DFT results

compound & symmetry & functional & result \\
\hline
LiPr2TaO6 & P21/c, No. 14 & r2SCAN & mass per unit volume 7.37 g/cm3; energy relative to the most stable decomposition products -5 meV atom⁻¹ \\
Sr2MgTeO6 & C2/m, No. 12 & r2SCAN & mass per unit volume 5.65 g/cm3; energy relative to the most stable decomposition products -64 meV atom⁻¹; cohesion energy 5.01 eV/atom \\
Hf9Si8N16 & P-62m & r2SCAN & mass per unit volume 8.28 g/cm3; energy relative to the most stable decomposition products 121 meV atom⁻¹; cohesion energy 6.60 eV/atom; DOS(E_F) 0.06 per eV per atom \\
Sr3GaO & Imma, No. 74 & r2SCAN & mass per unit volume 4.32 g/cm3; energy relative to the most stable decomposition products 20 meV atom⁻¹; cohesion energy 3.59 eV/atom; DOS(E_F) 0.38 per eV per atom \\
TiNb3S6 & P63/mcm, No. 193 & r2SCAN+rVV10 & mass per unit volume 4.81 g/cm3; energy relative to the most stable decomposition products -31 meV atom⁻¹; cohesion energy 5.85 eV/atom; DOS(E_F) 0.07 per eV per atom \\
Ac3AgSiSe7 & P63, No. 173 & r2SCAN+rVV10 & mass per unit volume 6.85 g/cm3; energy relative to the most stable decomposition products -52 meV atom⁻¹; cohesion energy 4.92 eV/atom \\
PbPr2PdO7 & Imma, No. 74 & r2SCAN & mass per unit volume 7.67 g/cm3; energy relative to the most stable decomposition products 4 meV atom⁻¹ \\
Ni2Cu3Al3 & R-3m, No. 166 & r2SCAN & mass per unit volume 6.77 g/cm3; energy relative to the most stable decomposition products 25 meV atom⁻¹; cohesion energy 4.38 eV/atom; DOS(E_F) 0.37 per eV per atom \\
SrIr2As2 & P3221, No. 154 & r2SCAN+rVV10 & mass per unit volume 10.09 g/cm3; energy relative to the most stable decomposition products -9 meV atom⁻¹; cohesion energy 5.36 eV/atom \\
V2W3O14 & P1 & r2SCAN+D4 & mass per unit volume 5.62 g/cm3; energy relative to the most stable decomposition products 45 meV atom⁻¹ \\
La3AlO6 & Cmc21 & r2SCAN & mass per unit volume 5.76 g/cm3; energy relative to the most stable decomposition products 23 meV atom⁻¹; cohesion energy 6.87 eV/atom \\
Ti3CoNi2Ga3 & P-6 & r2SCAN & mass per unit volume 7.20 g/cm3; energy relative to the most stable decomposition products -8 meV atom⁻¹; cohesion energy 4.63 eV/atom; DOS(E_F) 0.27 per eV per atom \\
Cu2ReO5 & P-1, No. 2 & r2SCAN & mass per unit volume 6.07 g/cm3; cohesion energy 4.89 eV/atom; DOS(E_F) 0.214 per eV per atom \\
Sc3SiB6 & Cmcm & r2SCAN & mass per unit volume 3.47 g/cm3; energy relative to the most stable decomposition products 79 meV atom⁻¹; cohesion energy 6.12 eV/atom; DOS(E_F) 0.28 per eV per atom \\
Li2MgSiC2 & I-42d, No. 122 & r2SCAN & mass per unit volume 2.54 g/cm3; cohesion energy 4.14 eV/atom \\
YSi3 & P-6m2, No. 187 & r2SCAN & mass per unit volume 3.58 g/cm3; energy relative to the most stable decomposition products 135 meV atom⁻¹; cohesion energy 4.88 eV/atom; DOS(E_F) 0.21 per eV per atom \\
Co3SeS & R3, No. 146 & r2SCAN & mass per unit volume 6.30 g/cm3; energy relative to the most stable decomposition products 225 meV atom⁻¹; cohesion energy 4.03 eV/atom \\
Nb5Te2Br8 & C2/m & r2SCAN+D4 & mass per unit volume 5.83 g/cm3 \\
tetragonal YOCl & P4/nmm & r2SCAN+rVV10 & mass per unit volume 4.66 g/cm3; energy relative to the most stable decomposition products -108 meV atom⁻¹; cohesion energy 6.34 eV/atom \\
MnTa3N4 & Cmcm, No. 63 & r2SCAN+rVV10 & mass per unit volume 12.95 g/cm3; cohesion energy 7.16 eV/atom; DOS(E_F) 0.142 per eV per atom \\
BaNbCN & Cmce, No. 64 & r2SCAN & mass per unit volume 5.32 g/cm3; energy relative to the most stable decomposition products 215 meV atom⁻¹; cohesion energy 5.87 eV/atom \\
Li3SrAlO4 & P-1, No. 2 & r2SCAN+rVV10 & mass per unit volume 3.45 g/cm3; energy relative to the most stable decomposition products 1 meV atom⁻¹; cohesion energy 5.13 eV/atom \\
Nb2V2N5 & I41/a, No. 88 & r2SCAN & mass per unit volume 6.38 g/cm3; energy relative to the most stable decomposition products 84 meV atom⁻¹; cohesion energy 6.28 eV/atom; DOS(E_F) 0.11 per eV per atom \\
AcNiC2 & Cc, No. 9 & r2SCAN & mass per unit volume 8.63 g/cm3; energy relative to the most stable decomposition products 34 meV atom⁻¹; cohesion energy 6.05 eV/atom; DOS(E_F) 0.41 per eV per atom \\